DFT results

According to r2SCAN+rVV10, a neutral nickel vacancy defect (site 4 of 4) in Ni9PdHf2 in P4/mmm (48-atom supercell) has a density of states within about 0.4 eV of the Fermi level of 0.768 states/eV per atom, a spin polarisation near the Fermi level of -46.08 %, a net spin moment of the cell of 8.833 μB and a largest spin moment on one atom of 0.804 μB.
At the DFT-HSE06 level, AlCuCa in I4/mmm (remark: doubtful: it includes the strain energy of another functional's geometry) shows a formation energy of -0.25 eV/atom.
At the DFT-PBEsol level, a (010)-oriented Al2Sr3Si2 surface in Immm (t_film = 4.8 Å) shows a surface energy of 0.81 J/m2.
At the DFT-r2SCAN level, a neutral selenium vacancy defect in CsHSe in R3m (36-atom supercell) shows a computed widest gap near the Fermi level of 2.721 eV and a computed gap between filled and empty levels of 2.721 eV.